{"formula": "Ga1 In1 P2", "sg": "Pmc21, no. 26", "case": "(110) slab, 10.3 Å film", "xc": "MGGAC", "ionization potential [eV]": 5.76}
{"formula": "Hf1 Ni1 Si2", "sg": "P4/nmm, no. 129", "case": "(100) slab, 14.6 Å film", "xc": "r2SCAN+rVV10", "average DOS within approximately ±0.2 eV of the Fermi level [states/eV per atom]": 0.526}
{"formula": "Au1 Ni2 Sn4", "sg": "R-3m, no. 166", "case": "(11-20) slab, 4.2 Å film", "xc": "HSEsol", "remark": "doubtful", "average DOS within approximately ±0.2 eV of the Fermi level [states/eV per atom]": 0.347}
{"formula": "Ba1 Cl1 H5 O3", "sg": "P4/nmm, no. 129", "case": "Lu dopant on a Ba site, 1 in 4", "xc": "r2SCAN+D3(BJ)", "a [angstrom]": 4.495, "c [angstrom]": 12.18, "average of the 4 shortest interatomic distances from the doping site [angstrom]": 2.255, "relative variation of the volume per atom [%]": 7.471}
{"formula": "CuInSn", "sg": "P4/nmm", "case": "(100) surface, 9.0 Å film", "xc": "DFT (r2SCAN)", "E_vac − EF [eV]": 4.29}
{"formula": "Ru2Ni3Al5", "sg": "Cmmm", "xc": "DFT-PBEsol", "formation energy [eV atom⁻¹]": -0.68}
{"formula": "rock-salt scandium monoarsenide", "sg": "Fm-3m, no. 225", "case": "(001) slab, 16.2 Å film", "xc": "r2SCAN+SOC", "average DOS within approximately ±0.2 eV of the Fermi level [states/eV per atom]": 0.089}
{"formula": "alpha-GeTe", "sg": "R3m", "case": "Mg substituting for Ge, 1 in 16", "xc": "DFT (LDA)", "substitution energy [eV]": -1.30}
{"formula": "Sc3GaO", "sg": "Pmmm", "xc": "WC", "theoretical VBM–CBM gap [eV]": 0.00}
{"formula": "Ta1 Ti1", "sg": "P4/nmm, no. 129", "case": "(100) slab, 4.9 Å film", "xc": "SG4", "theoretical VBM–CBM gap [eV]": 0.00}
{"formula": "Ag1 Au5 Sb1", "sg": "P4/mmm, no. 123", "case": "As dopant on a Sb site, 1 in 4", "xc": "vdW-DF2", "average DOS within approximately ±0.4 eV of the Fermi level [states/eV per atom]": 0.358}
{"formula": "Ge3AsP2", "sg": "C2/m", "xc": "DFT (LDA)", "conduction-band effective mass [m_e]": 0.37}
{"formula": "Cd3 S1 Se2 Te1 Zn1", "sg": "Amm2, no. 38", "xc": "DFT-PBEsol", "volumetric mass density [g/cc]": 5.495, "mean NN distance [angstrom]": 2.554, "a [angstrom]": 4.216, "length of lattice vector b [angstrom]": 8.552, "c [angstrom]": 12.07, "average bond length from Te to its 4 closest atoms [angstrom]": 2.733}
{"formula": "Au6 Bi1 Sn2", "sg": "C2/c, no. 15", "xc": "DFT (r2SCAN)", "a [angstrom]": 11.59, "length of lattice vector b [angstrom]": 9.532, "c [angstrom]": 7.700, "volumetric mass density [g/cc]": 13.65, "mean NN distance [angstrom]": 2.777, "conventional unit cell angle β [degrees]": 111.4}
{"formula": "Na1 S2 Tb1", "sg": "R-3m, no. 166", "case": "(11-20) slab, 4.0 Å film", "xc": "HISS", "theoretical VBM–CBM gap [eV]": 4.29}
{"formula": "Cd1 Cl6 In1 Ti1", "sg": "P312, no. 149", "case": "(11-20) slab, 6.6 Å film", "xc": "hybrid DFT (HSE06)", "surface energy [J/m2]": 0.09}
{"formula": "Nb3 S4", "sg": "P63/m, no. 176", "xc": "mBEEF", "average DOS within approximately ±0.4 eV of the Fermi level [states/eV per atom]": 0.427}
{"formula": "V11Ru", "sg": "C2/m", "case": "Fe substituting for V (site 3 of 5), 1 in 22", "xc": "BEEF-vdW", "average DOS within approximately ±0.4 eV of the Fermi level [states/eV per atom]": 1.198}
{"formula": "Co1 Fe9 Mn2", "sg": "P-6m2, no. 187", "case": "Ru dopant on a Fe site (site 1 of 5), 11.1% Ru", "xc": "PBEsol+SOC", "remark": "not the ground state", "average DOS within approximately ±0.4 eV of the Fermi level [states/eV per atom]": 1.577, "total spin moment per cell [μB]": 27.61, "largest atomic spin magnetic moment [μB]": 2.989, "largest single-atom μ_orb (magnitude) [μB]": 0.085}
{"formula": "Cr2FeGaN", "sg": "P4/mmm", "xc": "PBEsol+DMFT", "largest paramagnetic-state d-shell local moment at long times [μB]": 1.544, "largest equal-time local magnetic moment of any d shell [μB]": 2.541}
{"formula": "Cd2SiO4 (cadmium orthosilicate)", "sg": "Fddd, no. 70", "case": "(001) slab, 14.8 Å film", "xc": "DFT (r2SCAN)", "ionization potential [eV]": 7.02}
{"formula": "ZrTa8Nb2", "sg": "C2/m", "case": "(001) surface, 7.1 Å film", "xc": "DFT (r2SCAN)", "mean NN distance [angstrom]": 2.757, "z_max − z_min of the slab's atomic positions [angstrom]": 6.080, "shortest interatomic distance d_min [angstrom]": 2.718}
{"formula": "Au1 Pt2 Sn4", "sg": "R-3m, no. 166", "case": "(10-11) slab, 11.3 Å film", "xc": "BEEF-vdW", "E_vac − EF [eV]": 4.48}
{"formula": "Al1 Co2 Ti2", "sg": "P4/mbm, no. 127", "xc": "DFT (r2SCAN)", "average DOS within approximately ±0.2 eV of the Fermi level [states/eV per atom]": 0.773}
{"formula": "HfPdZn2", "sg": "F-43m", "case": "(110) surface, 6.7 Å film", "xc": "DFT (r2SCAN)", "average DOS within approximately ±0.2 eV of the Fermi level [states/eV per atom]": 0.601}
{"formula": "As2 Ca1 Co1 Ru1", "sg": "I-4m2, no. 119", "case": "(100) slab, 7.9 Å film", "xc": "OFR2", "remark": "doubtful: it includes the strain energy of another functional's geometry", "surface energy [J/m2]": 1.36}
{"formula": "CmPd3", "sg": "Pm-3m, no. 221", "case": "(111) slab, 9.4 Å film", "xc": "DFT-PBEsol", "remark": "not the ground state", "net magnetization [μB/atom]": 1.75}
{"formula": "spinel MgV2O4", "sg": "Fd-3m", "case": "Hf substituting for Mg, 1 in 4", "xc": "HSEsol", "remark": "not the ground state", "total spin moment per cell [μB]": 18, "largest atomic spin magnetic moment [μB]": 2.274}
{"formula": "Ba3 Ca1 S4", "sg": "Cmmm, no. 65", "xc": "GAM", "directionally averaged hole effective mass (harmonic mean) [m_e]": 0.645, "GH [GPa]": 25.74, "Hill-averaged Young's modulus [GPa]": 64.25, "maximum phonon frequency at Γ (simulation cell) [1/cm]": 246.2, "ν (Hill average)": 0.248, "longitudinal sound speed in the polycrystalline material [km/s]": 4.481}
{"formula": "Mg2RhGa", "sg": "P63/mmc", "xc": "rev-vdW-DF2", "average DOS within approximately ±0.4 eV of the Fermi level [states/eV per atom]": 0.504}
{"formula": "TiWB2", "sg": "Pmc21", "case": "(010) surface, 13.4 Å film", "xc": "hybrid DFT (HSE06)", "theoretical VBM–CBM gap [eV]": 0.00}
{"formula": "Sc2Co6B", "sg": "Fm-3m", "case": "neutral Co-on-B antisite, 36-atom cell", "xc": "DFT (r2SCAN)", "average outward displacement of the defect's nearest neighbors [angstrom]": 0.272, "maximum change in position of a host atom [angstrom]": 0.272}